## SnAs2 [Pa-3]
r2SCAN+rVV10 results
DOS(E_F): 0.28 per eV per atom

## Na2Ag3Cd [R-3m]
r2SCAN meta-GGA results
DOS(E_F): 0.27 per eV per atom

## Zr8MnGa2 [Immm]
r2SCAN meta-GGA results
DOS(E_F): 0.69 per eV per atom

## PdAl6Si2 [P-62m]
r2SCAN meta-GGA results
DOS(E_F): 0.25 per eV per atom

## Sr2Cu4Zn3Ga [P-4m2]
r2SCAN meta-GGA results
DOS(E_F): 0.43 per eV per atom

## Pd3Pt2Au4 [C2/m]
r2SCAN meta-GGA results
DOS(E_F): 0.71 per eV per atom

## Sr6IrAu2 [Pnnm]
r2SCAN meta-GGA results
DOS(E_F): 0.55 per eV per atom

## Pd6Sn2S [P-62m]
r2SCAN meta-GGA results
DOS(E_F): 0.30 per eV per atom

## CaCoSi2 [Cmcm]
r2SCAN meta-GGA results
DOS(E_F): 0.35 per eV per atom

## Zr7Ta [Fm-3m]
r2SCAN meta-GGA results
DOS(E_F): 1.33 per eV per atom

## Nb4Cr2Ga3C3 [C2/c]
r2SCAN meta-GGA results
DOS(E_F): 0.31 per eV per atom

## Hf3Ni2PdAl3 [P-62m]
r2SCAN meta-GGA results
DOS(E_F): 0.36 per eV per atom